First-principles data

DFT-PBEsol gives Al$_3$InAs$_2$Sb$_2$ in No. 156 a ΔH$_f$ of -0.18 eV per atom.